Computed values

Fe₃LaBa₂O₉ (space group No. 164) / r2SCAN+U / shear modulus 92.9 GPa / elastic modulus (E) 234 GPa / Poisson's ratio σ 0.26 / mass density 6.56 g/cm^3 / bulk modulus 163 GPa / universal anisotropy factor AU 0.25